Compound; Case; Method; Remark; Result
In-Zn-O in the amorphous phase (In:Zn at. ratio 5:1); O atom (bonded to 3 In and 1 Zn at 1.97 to 2.22 Å), melt-quench model no. 7, without defects; r2SCAN with semicore states; "such values missed their lab check; a learned potential made the glass"; ¹⁷O quadrupolar coupling constant C_Q -1.63 MHz
In-Zn-O in the amorphous phase (In:Zn at. ratio 2:1); "O atom (bonded to 3 In and 1 Zn; 3.43 Å from the defect) at an O vacancy holding two H (charge 0; as two H on metals; the missing O was bonded to 4 In; nearest metals In at 2.1 Å, In at 2.3 Å, In at 2.4 Å, In at 2.8 Å and Zn at 3.7 Å)"; r2SCAN; "such values missed their lab check; a learned potential made the glass"; "¹⁷O quadrupolar coupling constant C_Q 2.97 MHz; quadrupolar asymmetry parameter ηQ 0.76"
In-Ga-O in the amorphous phase (In:Ga at. ratio 1:2); "O atom (bonded to 2 In and 2 Ga; to 2 In and 1 Ga without the defect; 3.39 Å from the defect) at an O vacancy (charge +2; the missing O was bonded to 1 In and 2 Ga; nearest metals In at 2.4 Å, Ga at 2.5 Å, Ga at 2.6 Å, Ga at 2.8 Å and Ga at 3.2 Å)"; LAK on r2SCAN geometries; "such values missed their lab check; a learned potential made the glass; includes a lasting rearrangement of the glass"; ¹⁷O quadrupolar coupling constant C_Q -1.89 MHz
non-crystalline In–Ga–Zn oxide with [In]:[Ga]:[Zn] = 3:2:1; "O atom (bonded to 2 In and 1 Ga; 3.03 Å from the defect) at an O vacancy (charge 0; the missing O was bonded to 1 Ga and 3 Zn; nearest metals Zn at 1.6 Å, Ga at 1.7 Å, Zn at 2.3 Å, Zn at 2.5 Å and In at 3.2 Å)"; HSE06 on r2SCAN geometries; "such values missed their lab check; a learned potential made the glass"; ¹⁷O quadrupolar coupling constant C_Q 5.49 MHz